Simulation summary

HSE06 gives CaZn [P63/mmc, #194] a density of states within about 0.4 eV of the Fermi level of 0.597 states/eV per atom.
r2SCAN gives CrMn2Al [P4/mmm, #123] (remark: doubtful) a density of states within about 0.4 eV of the Fermi level of 0.650 states/eV per atom, a spin polarisation near the Fermi level of -32.10 % and a largest spin moment on one atom of 3.729 μB.